DFT results

formula; system; method; remark; result
F interstitial in amorphous In-Ga-Zn-O (In:Ga:Zn = 1:2:1); at a site where it rests at charge -1 as a fluoride ion, with F bonded to Ga at 1.91 Å, Fermi level at the conduction band minimum, against ½F2; r²SCAN; "a learned potential made the glass; not checked against measurements; one site in one model"; formation energy (charge -1) -3.17 eV
amorphous SiO2 of low density; reaction Si-O + HF → Si-F + H-O of one molecule with one Si-O bond, lowest found in a search over such bonds; rev-vdW-DF2 on r2SCAN+rVV10 geometries; "barely checked against measurements; the glass is a bond-switching model; probably about 0.2 eV too low, to judge by coupled cluster on molecules; the attacked bond doesn't fully break"; transition-state energy (relative to the free gas and the empty glass) 0.35 eV